Calculated properties

Calculations on gaseous TaI2 (name: tantalum diiodide) with binary-encounter-Bethe (BEB) theory on G0W0 levels//ωB97X-D3(BJ) (remark: not checked against measurements; a ground state's spin is unsure) yield a total electron ionization cross section at 50 eV of 17.1 Å², a total electron ionization cross section at 70 eV of 16.7 Å², a total electron ionization cross section at 100 eV of 15.3 Å², a total electron ionization cross section at 200 eV of 11.1 Å², a total electron ionization cross section at 500 eV of 6.14 Å² and a total electron ionization cross section at 1000 eV of 3.63 Å².
Calculations on the reaction Zr(PMe3)2* + 4 F* → Zr vacancy + ZrF4(PMe3)2(g) at a top Zr atom (originally bonded to 6 F) on amorphous ZrF4 (1.39 nm² cell) with RPBE//r2SCAN+rVV10 (remark: not checked against measurements; a state may be metastable; one site of one small amorphous model) yield an etch product desorption energy of 0.40 eV.
With r2SCAN+rVV10, we obtain for a single Zr adatom on one-layer MoTe2 (remark: this method missed its lab check on barriers) a minimum activation energy for surface diffusion by hopping of 0.435 eV.
With HSE06 on r2SCAN geometries, we obtain for a Zn atom (bonded to 4 O; 2.83 Å from the defect) at an O vacancy (charge 0; the missing O was bonded to 3 In and 1 Zn; nearest metals In at 2.0 Å, In at 2.1 Å, In at 2.5 Å, Zn at 2.8 Å and In at 3.0 Å) in amorphous In-Zn oxide (In:Zn = 2:1) (remark: such values missed their lab check; a learned potential made the glass; it may ionize in a larger cell) a C_Q(⁶⁷Zn) of 22.3 MHz.
With B2GP-PLYP-D3(BJ)//ωB97X-D3(BJ), we obtain for the gas-phase dissociation PtF(acac) → Pt(acac) + F (acac: acetylacetonato) (remark: not checked against measurements) a 0 K bond dissociation energy of 4.40 eV.
Calculations on Ar(i) migration in tetragonal AlTi [P4/mmm] with r2SCAN (remark: not checked against measurements; run without spin, though r2SCAN would give the crystal moments; reaching this path from the most stable site may cost more) yield a classical (001) in-plane migration barrier (no ZPE) of 1.18 eV and a zero-point-corrected activation energy for migration in the (001) plane of 1.16 eV.
Calculations on the reaction Al(CH3)2Cl* → Al(CH3)2* + Cl* on Al/Sc-terminated Al3Sc(111) precovered with 2.5 Me-amd per nm² (2.03 nm² cell, Me-amd: N,N'-dimethylacetamidinate) with harmonic transition-state theory on RPBE//rev-vdW-DF2 (remark: may be too fast, as any rise to the separated fragments isn't counted) yield a log10 of the reactive sticking coefficient at 300 °C, neglecting site blocking by the layer of -17.4.
With RPBE, we obtain for an ordered alloy formed by replacing 1 out of every 16 W atoms with La in W [Im-3m] (neutral W15La cell of symmetry Pm-3m, in tension along [100], other stresses relaxed) a true tensile stress at 1% strain of 3.40 GPa, a true tensile stress at 2.5% strain of 7.98 GPa, a true tensile stress at 5% strain of 14.3 GPa, a true tensile stress at 7.5% strain of 19.0 GPa, a true tensile stress at 8.8% strain of 20.4 GPa and a true tensile stress at 10% strain of 21.2 GPa.